ordered InP0.5As0.25Sb0.25 in Cm, #8, Ge-on-P substitution (site 3 of 4), 1 in every 8 substituted
functional: DFT-HSE06
calculated largest gap near EF: 0.367 eV
calculated energy gap between occupied and unoccupied states: 0.000 eV